Simulation summary

1. Zn-doped SrTiO$_{3}$ perovskite (1 Zn replacing Sr per 8 f.u.), stress-free, space group Amm2, pseudocubic axes a ≤ b ≤ c, single domain at 0 K and fixed strain: DFT-PBEsol (remark: the same calculation in r2SCAN+rVV10 missed its lab check; the cell is polar, so this may be a frozen ferroelectric's response; omits the quantum motion that keeps real SrTiO3 non-polar) lowest principal value of the static dielectric constant κ 34.6, intermediate principal value of the static permittivity tensor 62.1, largest principal static dielectric constant 230
2. NaTaO$_{3}$ perovskite, orthorhombic Pnma, pseudocubic axes a ≤ b ≤ c, single domain at 0 K, cell clamped at its zero-stress geometry: DFT (LDA) (remark: the same calculation in r2SCAN+rVV10 missed its lab check; the soft mode is very sensitive to the pseudopotentials) lowest principal value of the static dielectric constant κ 97.6, intermediate principal value of the static permittivity tensor 116, largest principal static dielectric constant 122
3. SrZrO$_{3}$ perovskite, (111)-oriented film under -2% biaxial strain, space group P21/c, pseudocubic axes with a ≤ b ≤ c, single domain, 0 K, constant strain: DFT (LDA) (remark: not checked against measurements) lowest principal value of the static dielectric constant κ 27.7, intermediate principal value of the static permittivity tensor 28.1, largest principal static dielectric constant 32.6
4. Mg-doped rutile TiO$_{2}$ with 1 Mg replacing Ti and 1 O vacancy per 8 formula units, Cm symmetry, lowest in energy of the configurations tested, zero-stress cell, axes as in ideal rutile (a ≤ b), single domain at constant strain and 0 K: DFT (LDA) (remark: the same calculation in r2SCAN+rVV10 missed its lab check; the cell is polar, so this may be a frozen ferroelectric's response; undoped rutile TiO2 comes out much too soft) lowest principal value of the static dielectric constant κ 60.9, intermediate principal value of the static permittivity tensor 62.5, largest principal static dielectric constant 88.4
5. SrTiO$_{3}$ perovskite, (111)-oriented film under -2% biaxial strain, space group P$\bar{1}$, pseudocubic axes with a ≤ b ≤ c, single domain, 0 K, constant strain: DFT-PBEsol (remark: the same calculation in r2SCAN+rVV10 missed its lab check; a very soft mode makes the permittivity uncertain normal to the film; functionals disagree over twofold along one direction; omits the quantum motion that keeps real SrTiO3 non-polar) lowest principal value of the static dielectric constant κ 295, intermediate principal value of the static permittivity tensor 415, largest principal static dielectric constant 960
6. a (100) superlattice of rutile TiO2 and SiO2, 3 and 1 cation planes in turn, stress-free, space group P2/m, the ideal rutile cell's axes, single domain at 0 K and fixed strain: r²SCAN+rVV10 with PBEsol's Born charges and ε∞ (remark: this method missed its lab check; undoped rutile TiO2 comes out much too soft) lowest principal value of the static dielectric constant κ 32.7, intermediate principal value of the static permittivity tensor 66.1, largest principal static dielectric constant 149
7. periodic (001) heterostructure of alternating SrTiO$_{3}$ and CaZrO$_{3}$ perovskite layers, 1 and 1 cation planes in turn, stress-free, space group Pc, pseudocubic axes a ≤ b, single domain at 0 K and fixed strain: DFT (LDA) (remark: the same calculation in r2SCAN+rVV10 missed its lab check; the cell is polar, so this may be a frozen ferroelectric's response; omits the quantum motion that keeps real SrTiO3 non-polar) lowest principal value of the static dielectric constant κ 34.4, intermediate principal value of the static permittivity tensor 55.9, largest principal static dielectric constant 91.0
8. anatase-type TiO$_{2}$ doped with 1 Ti-site In and 1 O-site Cl per 8 formula units, most stable of the configurations tested, unstressed P1 structure, axes as in ideal anatase with a ≤ b, single-domain constant-strain values at 0 K: DFT (LDA) (remark: the same calculation in r2SCAN+rVV10 missed its lab check; functionals give different forms of the anatase cell; functionals disagree on how polar it is; the cell is polar, so this may be a frozen ferroelectric's response; one mode may be slightly unstable) lowest principal value of the static dielectric constant κ 24.4, intermediate principal value of the static permittivity tensor 56.6, largest principal static dielectric constant 60.8
9. rutile TiO2 with 2 Sc for Ti and 1 O vacancy in 8 formula units, lowest arrangement found, (101) film clamped to the lattice of RuO2, space group P1, the ideal rutile cell's axes, single domain at 0 K and fixed strain: r²SCAN+rVV10 with PBEsol's Born charges and ε∞ (remark: this method missed its lab check; undoped rutile TiO2 comes out much too soft) lowest principal value of the static dielectric constant κ 22.6, intermediate principal value of the static permittivity tensor 38.4, largest principal static dielectric constant 49.2
10. rutile TiO2 with 2 Ga for Ti and 1 O vacancy in 24 formula units, lowest arrangement found, stress-free, space group Amm2, the ideal rutile cell's axes a ≤ b, single domain at 0 K and fixed strain: DFT (LDA) (remark: the same calculation in r2SCAN+rVV10 missed its lab check; functionals disagree over twofold along one direction; the cell is polar, so this may be a frozen ferroelectric's response; undoped rutile TiO2 comes out much too soft) lowest principal value of the static dielectric constant κ 113, intermediate principal value of the static permittivity tensor 147, largest principal static dielectric constant 306
11. TiO$_{2}$ in the rutile structure with Y on 1 of the Ti sites and F on 1 of the O sites in 8 formula units, Cm symmetry, lowest in energy of the configurations tested, zero-stress cell, axes as in ideal rutile (a ≤ b), single domain at constant strain and 0 K: DFT-PBEsol (remark: the same calculation in r2SCAN+rVV10 missed its lab check; undoped rutile TiO2 comes out much too soft) lowest principal value of the static dielectric constant κ 24.7, intermediate principal value of the static permittivity tensor 61.3, largest principal static dielectric constant 97.2
12. 4-formula-unit SrTiO$_{3}$ perovskite supercell with 1 La substituted for Sr and 1 Al for Ti, lowest-energy configuration found, (001) film under +2% biaxial strain, space group P1, pseudocubic axes with a ≤ b, single domain, constant strain, 0 K: r²SCAN+rVV10 with PBEsol's Born charges and ε∞ (remark: this method missed its lab check; functionals disagree on how polar it is; for one orientation of the dopants; the cell is polar, so this may be a frozen ferroelectric's response; omits the quantum motion that keeps real SrTiO3 non-polar) lowest principal value of the static dielectric constant κ 50.9, intermediate principal value of the static permittivity tensor 144, largest principal static dielectric constant 230
13. periodic (110) heterostructure of alternating B1-phase MgO and BeO layers, 5 and 1 cation planes in turn, stress-free, space group Pm, pseudocubic axes a ≤ b, single domain at 0 K and fixed strain: DFT-PBEsol (remark: not checked against measurements; r2SCAN+rVV10 misses the rise in permittivity seen in real (Be,Mg)O films) lowest principal value of the static dielectric constant κ 9.18, intermediate principal value of the static permittivity tensor 9.60, largest principal static dielectric constant 10.7
14. Ca$_{3}$Ti$_{2}$O$_{7}$ member of the Ruddlesden-Popper homologous series, (001) film at -2% biaxial strain, space group Cmc21, the ideal Ruddlesden-Popper cell's axes a ≤ b, single domain at 0 K and fixed strain: DFT-PBEsol (remark: the same calculation in r2SCAN+rVV10 missed its lab check; the cell is polar, so this may be a frozen ferroelectric's response) lowest principal value of the static dielectric constant κ 30.7, intermediate principal value of the static permittivity tensor 81.7, largest principal static dielectric constant 82.2
15. perovskite AgTaO3, stress-free, space group R-3c, pseudocubic axes a ≤ b ≤ c, single domain at 0 K and fixed strain: DFT (LDA) (remark: the same calculation in r2SCAN+rVV10 missed its lab check; the soft mode is very sensitive to the pseudopotentials) lowest principal value of the static dielectric constant κ 187, intermediate principal value of the static permittivity tensor 202, largest principal static dielectric constant 276
16. Sn-substituted rutile TiO$_{2}$ (1 Sn_Ti per 16-f.u. cell), stress-free, space group Fmmm, the ideal rutile cell's axes a ≤ b, single domain at 0 K and fixed strain: DFT (LDA) (remark: the same calculation in r2SCAN+rVV10 missed its lab check; functionals disagree over twofold along one direction; functionals disagree on whether it's polar; undoped rutile TiO2 comes out much too soft) lowest principal value of the static dielectric constant κ 244, intermediate principal value of the static permittivity tensor 261, largest principal static dielectric constant 362